Calculated properties

Calculations on Ag3V in #139 with MACE-MPA-0 (machine-learned potential) (remark: not the ground state) yield a C44 of 48.70 GPa, a Poisson's ratio (Voigt–Reuss–Hill average) of 0.334, a longitudinal acoustic velocity (polycrystalline average) of 3.808 km s⁻¹, a polycrystalline shear wave velocity of 1.903 km s⁻¹ and a Debye temperature derived from elastic moduli of 244.8 K.

Calculations on ScHf2Mg2 in #139 with DFT-r2SCAN yield a C33 of 90.63 GPa, a C44 of 55.60 GPa, a Poisson's ratio (Voigt–Reuss–Hill average) of 0.266, a longitudinal acoustic velocity (polycrystalline average) of 4.177 km s⁻¹, a polycrystalline shear wave velocity of 2.359 km s⁻¹ and a Debye temperature derived from elastic moduli of 278.0 K.